Crystal, Space group, Theory, Result
VWCr14, Cmmm, r²SCAN, plasma frequency 3.44 eV; rms Fermi velocity 5.22 ×10⁵ m/s; resistivity times mean free path 23.1 ×10⁻¹⁶ Ω m²; lowest plasma frequency 3.19 eV; highest plasma frequency 3.73 eV; resistivity times mean free path along best axis 19.3 ×10⁻¹⁶ Ω m²
Co2PdSe6, C2/m, r2SCAN+rVV10, net moment 0.0 μB/atom
La3Pt3Ga8, No. 12, r²SCAN, mean Bader basin volume (La) 21.0 Å³; mean Bader basin volume (Pt) 24.8 Å³; mean Bader basin volume (Ga) 17.1 Å³
La2Ir2Ga, No. 71, r²SCAN, plasma frequency 3.60 eV; rms Fermi velocity 4.00 ×10⁵ m/s; resistivity times mean free path 17.3 ×10⁻¹⁶ Ω m²; lowest plasma frequency 2.66 eV; highest plasma frequency 4.63 eV; resistivity times mean free path along best axis 12.2 ×10⁻¹⁶ Ω m²
CaLa2Ag, No. 71, r²SCAN, energy of formation -0.1 eV/atom
AgGa4Sn, No. 12, r²SCAN, resistivity times mean free path along worst axis 14.2 ×10⁻¹⁶ Ω m²
C4H8Cl2O2Sn, No. 14, r2SCAN+rVV10, calculated least direct gap 5.32 eV; calculated band gap with spin-orbit coupling 5.32 eV
TiTaMoRh, No. 216, r²SCAN, permittivity at 633 nm (ε1) 16; permittivity at 633 nm (ε2) 33